First-principles data

The complex formed by substitutional C on the B site and substitutional Be on the B site in cubic BN (space group F-43m) (charge state 0, Cs symmetry) was studied in HSE06 at r²SCAN's lattice, where its mean separation of the defect's carbon atom from 4 neighbouring nitrogen atoms equals 1.499 Å and its mean separation of the defect's beryllium atom from 4 neighbouring nitrogen atoms equals 1.652 Å.